Be2SnGeAs4 [I-4] (+2% biaxial strain in the (001) plane) was studied in DFT-PBEsol (remark: without LO-TO splitting), where its highest optical phonon frequency at Γ equals 535 cm-1.

Pd₃Cu₂AuIn₆ [R3̄] was studied in DFT (LDA), where its N(E) within ~0.4 eV of EF equals 0.403 states/eV per atom and its ΔH_mix relative to PdAuIn₂ (P3̄m1) and PdCuIn₂ (P3̄m1) equals 9.114 meV/atom.

Within PET-OMAD-S (machine-learned potential), MgHfIrGa [F-43m] is found to have a lowest q = 0 optical phonon frequency ν_opt (minus sign if imaginary) of 124.9 cm-1.

Within PET-OMat-S (machine-learned potential), SnGe₂Si₇ [R3m] is found to have a bulk elastic modulus of 71 GPa.

Within DFT-r2SCAN, α-MnSe [Fm-3m] (remark: not the ground state) is found to have a magnetization M of 2.50 μ_B/atom.

Hf₂TiNbN₄ [P3m1] was studied in rev-vdW-DF2, where its N(E) within ~0.2 eV of EF equals 0.386 states/eV per atom.

Within SCAN+rVV10, ScPdCu₂Ni₂ [Imm2] is found to have a N(E) within ~0.4 eV of EF of 0.726 states/eV per atom and a ΔH_mix relative to ScPdNi₄ (F4̄3m) and ScPdCu₄ (F4̄3m) of -8.497 meV/atom.

Within DFT-r2SCAN, Al₅P₄Sb [Cm] (with the lattice vectors of Ga₅P₄Sb) (remark: without LO-TO splitting) is found to have a highest optical phonon frequency at Γ of 444 cm-1.

K₂NaBr₃ [Immm] was studied in DFT-PBEsol, where its static dielectric constant ε0 equals 8.0.

Within DFT-PBEsol, SrZnW₂O₈ [I4̄] (remark: without LO-TO splitting) is found to have a highest optical phonon frequency at Γ of 910 cm-1.

CsYTe₂ [P3̄m1] was studied in DFT-PBEsol, where its Debye characteristic temperature from elastic data equals 173.6 K.

B₂PAs [P4̄m2] ((100) biaxial strain, ε = +0.75%) was studied in GFN1-xTB (tight binding), where its E_strained − E_unstrained equals 1.678 meV/atom and its mean biaxial stress (tension positive) equals 2.822 GPa.